{"formula": "monoclinic MoMn₄C₂", "sg": "#15", "case": "u: 6.4, double counting: fixed, bands: r2scan, kelvin: 600", "xc": "r²SCAN+DMFT at 600 K with U = 6.4 eV and a fixed double counting, paramagnetic", "DMFT gap in the paramagnetic phase [eV]": 0.0, "largest long-lived local moment of the paramagnet along a single axis from dynamical mean-field theory [Bohr magnetons]": 1.91, "maximum DMFT instantaneous local moment √⟨m_z²⟩ [Bohr magnetons]": 2.71}
{"formula": "monoclinic Mg₂IrO₄", "sg": "#12", "xc": "r2SCAN", "remark": "the magnetic order is undecided", "highest magnetic moment on any atom [Bohr magnetons]": 0.10, "saturation magnetization [T]": 0.01, "magnitude of the spin polarisation P at the Fermi energy [%]": 3, "energy gain of the FM state over the most stable alternative spin configuration [meV per magnetic atom]": 0.0}
{"formula": "Sc3HfPt4PbBi3", "sg": "P-43m", "xc": "r2SCAN", "bulk modulus B0 [GPa]": 114}
{"formula": "tetragonal Mn₂HfSe₄", "sg": "#91", "xc": "r²SCAN+rVV10", "highest magnetic moment on any atom [Bohr magnetons]": 4.35, "saturation magnetization [T]": 0.00, "energy gain of the FM state over the most stable alternative spin configuration [meV per magnetic atom]": -83}
{"formula": "Sc3HfH8", "sg": "Pm-3m", "xc": "r2SCAN", "density [g/cm3]": 5.01, "signed distance to the hull of all other phases (positive above) [meV/atom]": 0, "atomization energy per atom [eV atom⁻¹]": 3.81, "total DOS at the Fermi energy [per eV per atom]": 0.20}
{"formula": "triclinic Fe₁₆Al₄Ge₃O₃₂", "sg": "#1", "xc": "r2SCAN", "average volume per atom [Å³ per atom]": 10}
{"formula": "FePdSbO5", "sg": "P-1", "xc": "r²SCAN+U+rVV10", "average volume per atom [Å³ per atom]": 11}
{"formula": "Te2O4I", "sg": "P-1", "xc": "r²SCAN+rVV10", "net magnetic moment μ [μB/atom]": 0.0}
{"formula": "tetragonal BaV₄O₆", "sg": "#123", "case": "double counting: following, bands: r2scan, kelvin: 600", "xc": "r²SCAN+DMFT at 600 K", "magnetic-ion share of the DMFT DOS at the gap edge where that share is smaller (0 if gapless or if a wide band sets the gap) [%]": 0.00}
{"formula": "Nb6Si", "sg": "R-3m", "xc": "r2SCAN", "net magnetic moment μ [μB/atom]": 0.0}
{"formula": "trigonal Ta₃CN", "sg": "#156", "case": "(10-13) surface plane", "xc": "r2SCAN", "surface energy per unit area [J/m²]": 2.6}
{"formula": "hexagonal MnSc₂AlO₆", "sg": "#187", "xc": "r²SCAN+U", "energy lowering from the most stable collinear to a spiral spin structure [meV per magnetic atom]": 9.5, "spin-spiral rotation angle per unit length [° per nm]": 744, "pitch length of the magnetic spiral [Å]": 5, "departure from collinearity between the closest mutually rotated neighbouring moments in the spiral [°]": 60}
{"formula": "trigonal CdSb₄Te₄", "sg": "#164", "xc": "r²SCAN+rVV10", "density [g/cm3]": 6.43, "signed distance to the hull of all other phases (positive above) [meV/atom]": 34, "atomization energy per atom [eV atom⁻¹]": 2.66, "total DOS at the Fermi energy [per eV per atom]": 0.11}
{"formula": "tetragonal Ba₂Fe₃CdAs₄", "sg": "#129", "xc": "PBEsol", "enthalpy of formation [eV atom⁻¹]": -0.6}
{"formula": "monoclinic HfZrSn₂O₆", "sg": "#7", "xc": "r²SCAN+rVV10", "enthalpy of formation [eV atom⁻¹]": -2.8}
{"formula": "trigonal Ti₂RuSi", "sg": "#157", "xc": "r2SCAN", "enthalpy of formation [eV atom⁻¹]": -0.8}
{"formula": "Heusler Pd₂TiSn", "sg": "#225", "xc": "PBEsol", "density [g/cm3]": 9.71, "signed distance to the hull of all other phases (positive above) [meV/atom]": 8, "total DOS at the Fermi energy [per eV per atom]": 0.60}
{"formula": "cubic Sc₄SiS₈", "sg": "#216", "xc": "r2SCAN", "density [g/cm3]": 2.76, "signed distance to the hull of all other phases (positive above) [meV/atom]": 125, "atomization energy per atom [eV atom⁻¹]": 5.14}
{"formula": "tetragonal Fr₅InTe₄", "sg": "#111", "xc": "r²SCAN+rVV10", "net magnetic moment μ [μB/atom]": 0.0}
{"formula": "monoclinic NbNi₃Se₅", "sg": "#12", "xc": "r²SCAN+rVV10", "enthalpy of formation [eV atom⁻¹]": -0.5}
{"formula": "hexagonal Ti₃N", "sg": "#180", "xc": "r2SCAN", "shear elastic modulus [GPa]": 109, "elastic modulus [GPa]": 269}
{"formula": "Mg3Ta2N4", "sg": "P63/mmc", "xc": "the learned potential PET-MAD, at its own relaxed structure and not DFT's", "MLIP-relaxed volume [Å³ per atom]": 11.16, "formation energy ΔEf with structures relaxed and evaluated by a machine-learned interatomic potential [eV atom⁻¹]": -0.785, "energy relative to competing phases from a machine-learning potential at its own optimized geometries [meV/atom]": 434}
{"formula": "cubic TlCuF₆", "sg": "#225", "xc": "r2SCAN", "enthalpy of formation [eV atom⁻¹]": -1.8}
{"formula": "hexagonal zinc telluride", "sg": "#186", "xc": "r²SCAN+rVV10", "density [g/cm3]": 5.70, "atomization energy per atom [eV atom⁻¹]": 2.62, "lab value": "ZnTe (F-43m): density = 5.636 g/cm³ (300 K), cohesive energy = 109 kcal/mol"}